Computed values

According to RPBE, TiAl2BaO6 (space group #155) has an electron effective mass of 1.09 m₀. According to r2SCAN+D3(BJ), ferroelectric LiNbO3 (space group R3c) (-1% uniaxial strain along [1-100]) (remark: doubtful) has an electron effective mass of 1.14 m₀. At the PBEsol level, Sr2TiSnO6 (space group Pmm2) (at 5 GPa) (remark: doubtful) shows an electron effective mass of 0.84 m₀. At the LAK level, MoK3I6 (space group #225) (on the lattice of K3MoBr6) (remark: doubtful) shows an electron effective mass of 0.83 m₀. According to mBJ, AlNaSi2O6 jadeite (-0.75% biaxial strain in the (001) plane) has an electron effective mass of 0.49 m₀. According to PBEsol, Bi3AsS3 (space group #160) has an electron effective mass of 1.02 m₀. According to PBE, Sn2SbNbO6 (space group #25) has an electron effective mass of 0.61 m₀. At the WC level, 18R-zinc monosulfide (space group #160) (+1% uniaxial strain along [0001], other dimensions held) shows an electron effective mass of 0.17 m₀. In experiments on unstrained ZnS (phase not stated), the electron mass is 0.28 m_e (300 K). According to SCAN, GaB5N6 (space group P-62m) (-1.6% biaxial strain in the (11-20) plane) (remark: doubtful) has an electron effective mass of 0.70 m₀. According to PBE, hafnium(IV) silicate (HfSiO4) (space group #164) (at 0.5 GPa) has an electron effective mass of 0.79 m₀. According to WC, Ga2InScO6 (space group #8) has an electron effective mass of 0.25 m₀. At the PBE level, Zn2MgCdSe4 (space group #111) (+1.6% biaxial strain in the (110) plane) shows an electron effective mass of 0.11 m₀.